| Compound | Space group | System | Theory | Remark | Result |
|---|---|---|---|---|---|
| InAlP2 (P-4m2) with Mg on 12.5% of the In sites (1.4×10²¹ cm⁻³) | - | ordered alloy, periodic array of neutral dopants, at the undoped r2SCAN lattice, no spin-orbit coupling | DFT-r2SCAN | not checked against measurements | ΔE<sub>VBM</sub> (doped minus undoped, host cores aligned) 0.057 eV; unfolded weight at the valence band edge E<sub>v</sub> 97 %; proportion of the VBM wavefunction residing on Mg 0.7 %; ΔE<sub>C</sub> on doping (host-core aligned) 0.108 eV; unfolded spectral weight of the conduction band minimum 99 %; Mg character at the bottom of the conduction band 1.1 % |
| GaSb | F-43m | recoiling Sb atom, bonded to 4 Ga, 144-atom cell at 0 K, kicked along [0.17 -1 0.01], 48° from pointing at a bonded neighbour, on a line that passes 1.8 Å from the Ga atom 4.8 Å ahead | r2SCAN molecular dynamics | not checked against measurements; may depend on what counts as a vacant site | E<sub>d</sub> (Frenkel defect, not necessarily of the primary knock-on atom) 18.0 eV |
| the product complex of the gas-phase ligand exchange Co(tmeda)Cl2 + Zn(C2H5)2 → Co(tmeda)(C2H5)Cl + Zn(C2H5)Cl | - | quartet; tmeda: tetramethylethylenediamine | ωB97X-D3(BJ) | - | Zn–Cl separation for the bond created by the reaction 2.22 Å; Zn–Cl Mayer BO (bond made in the reaction) 0.78 |
| formation of COOH* and H* from HCOOH* on the Ir(111) slab with Cp preadsorbed at a surface density of 1.9 nm⁻² | - | 1.61 nm² surface supercell | optB88-vdW//rev-vdW-DF2 | the same calculation in rev-vdW-DF2 missed its lab check on clean surfaces' barriers; the layer has a lower arrangement that the search missed; the clean surface's cell may differ in width | transition-state destabilisation relative to the clean surface, both energies referenced to the gas (positive = less stable) -0.07 eV |
| bare Ta(110) surface | - | ordered monolayer of the carboxylic acid C9H18O2 (R-COOH → RCOO* + ½ H2, R = octyl), packing density 5.21 molecules/nm², 2 per supercell | BEEF-vdW on rev-vdW-DF2 geometries | not checked against measurements; a carboxylate has bent over, and binds through its carbon too | reaction energy per molecule relative to the uncoated surface and gas-phase molecules (negative = favorable) -3.01 eV |
| reconstructed m-HfO<sub>2</sub>(001) (initially bare) with 0.9 O→S substitutions per nm² | - | recoil ejection of S from the surface, outermost S atom with 3 S-Hf bonds to the surface, 8.566 eV recoil along the outward surface normal, 1.06 nm² cell, 0 K, single trajectory | r2SCAN molecular dynamics | - | peak restoring force on S 3.94 eV/Å; vertical distance risen by S at the point of strongest force 1.25 Å; outgoing angle θ<sub>out</sub> measured from the normal as the S gets clear of the surface 16 deg; kinetic energy of S parallel to the surface at the moment of escape 0.05 eV; substrate kinetic energy as the sulfur atom escapes from the surface 0.37 eV; displacement of the most displaced slab atom as the sulfur atom clears the surface 0.28 Å |
| clean, distorted cubic TaN(100) surface | - | C atom (in CF2; bonded to 2 F, and to 2 Ta of the surface) of reacted CF3 (split into CF2 (on Ta) and F (on Ta)), surface coverage 0.65 nm⁻² | r2SCAN on r2SCAN+rVV10 geometries | the thin slab distorts; the surface is metastable, as it has a lower form; other products may be lower | Bader charge on C in the ground state 0.49 e; Q<sub>Bader</sub> of C (final state, incl. core-hole charge) 0.04 e; extra electrons in the adsorbate's Bader volumes with the core hole relative to the ground state (overestimate of charge transfer) 0.85 |
| ditantalum nitride (Ta<sub>2</sub>N) | No. 162 | interstitial P diffusion, equilibrium site P in place of an ejected N, saddle of highest energy on the (001) in-plane path, P with 6 nearest Ta and 2 nearest N, host Ta moved off lattice sites | DFT-r2SCAN | - | lower local-mode energy ħω_⊥ of phosphorus transverse to the path (frozen host) 39 meV; upper local-mode energy ħω_⊥ of phosphorus transverse to the path (frozen host) 81 meV |
| gas-phase abstraction Al(CH3CH(CH3)O)(CH3)2 + H → Al(CH3CH(CH3)O)(CH2)(CH3) + H2 | - | - | PW6B95-D3(BJ)//ωB97X-D3(BJ) | - | enthalpy change of the reaction at 298 K -18.4 kJ/mol |
| FSG dielectric (SiOF) with [F] = 7 at.% (Si<sub>36</sub>F<sub>8</sub>O<sub>68</sub>) | - | reaction Si-O + H2S → Si-SH + H-O of one molecule with one Si-O bond, at a typical Si–O–Si linkage of 142°, breaking bond 1.62 Å, target Si bonded to 4 O, leaving O to 2 Si | rev-vdW-DF2 on r2SCAN+rVV10 geometries | barely checked against measurements; the glass is a bond-switching model; probably about 0.2 eV too low, to judge by coupled cluster on molecules | energy of the transition state with respect to the separated reactants (free molecule and glass) 2.09 eV; E<sub>act</sub> with respect to the molecule's most favorable state next to the bond 2.53 eV |
| reaction Al(dmap)(CH3)* → Al(dmap)* + CH3* on Al/Cu-terminated θ-CuAl2(101) | - | dmap: 1-dimethylamino-2-propoxide | rev-vdW-DF2 | - | Al-C bond length in the transition state (breaking bond) 2.60 Å; modulus of the imaginary harmonic frequency of the transition structure on a rigid slab 135 1/cm; total net Bader charge of the adsorbed species in the TS geometry -0.45 e; ZPVE correction to the forward barrier height -0.03 eV |
| hexagonal lanthana | - | vanadium substitutional on La, N↑ − N↓ equivalent to 1 μB at q = +3 and 0 μB at q = +2 | DD-r2SCAN | such values missed their lab check | lattice relaxation energy in charge state +3, starting from the relaxed structure of charge state +2 1.09 eV; Huang–Rhys factor on the q = +3 potential energy surface, starting from the q = +2 structure 39; accepting-mode phonon energy ħΩ for charge state +3, along the +3/+2 configuration coordinate 23 meV; lattice relaxation energy in charge state +2, starting from the relaxed structure of charge state +3 1.20 eV; Huang–Rhys factor on the q = +2 potential energy surface, starting from the q = +3 structure 41; accepting-mode phonon energy ħΩ for charge state +2, along the +3/+2 configuration coordinate 25 meV |
| amorphous ternary oxide containing indium and zinc in a mole ratio of 5 to 1 | - | O atom (bonded to 4 In; 2.51 Å from the defect) at interstitial H (charge +1; as a hydroxyl; nearest metals In at 2.6 Å, In at 2.6 Å, In at 2.6 Å, In at 2.8 Å and Zn at 2.8 Å) | LAK on r2SCAN geometries | such values missed their lab check; a learned potential made the glass; includes a lasting rearrangement of the glass; the sign means little, as η is near 1 | C_Q (e²qQ/h) of ¹⁷O 1.25 MHz |
| O vacancy near the HfO<sub>2</sub>/In-terminated InP(001) interface | - | 2.1 Å into the amorphous HfO2 from interface 1, the upper cation-terminated (001) face of InP against HfO2, at a site bonded to 3 Hf | DFT-r2SCAN | one site in one model; includes a wider rearrangement of the stack; the carrier is trapped on other atoms nearby; not converged with the cell's size; a lower structure may be missing; the same calculation in HSE06 missed its lab check | effective U for charge state +1 -2.77 eV |
| a-InGaZnO<sub>4</sub> model prepared by cooling at 3 K/ps | - | Ga atom (bonded to 4 O; 3.69 Å from the defect) at an O vacancy holding one H (charge -1; as H on metal; the missing O was bonded to 1 In, 1 Ga and 1 Zn; nearest metals Zn at 1.7 Å, In at 2.0 Å, Ga at 2.6 Å, Ga at 3.4 Å and Ga at 3.6 Å) | DFT-r2SCAN | not checked against measurements; a learned potential made the glass; metals trap two of the electrons, and in HSE06 such forms are almost never as stable as charge +1; without the cell's charged background, about 0.2 eV higher per unit of positive charge; with the core hole its sign may differ | ΔE<sub>B</sub>(Ga 1s, initial state) with respect to the pristine-film Ga average -0.18 eV; initial-state Ga 1s core-level binding energy shift relative to the same atom in the defect-free structure -0.04 eV |
| monoclinic gallium(III) oxide | - | Se substitutional on O, charge +1, spin 1/2, on the O site with 3 Ga at a mean 1.91 Å, about C1 symmetry, nucleus: Ga with 5 O at 1.92 to 2.14 Å and 1 Se at 2.40 Å, 2.4 Å from the atom with the most spin | DFT-HSE06 | this charge is never the stable one; the isotropic part lacks core polarization | Fermi contact term for ⁶⁹Ga -40.1 MHz; axial hyperfine coupling constant b of ⁶⁹Ga (with A∥ = a + 2b) 0.55 MHz |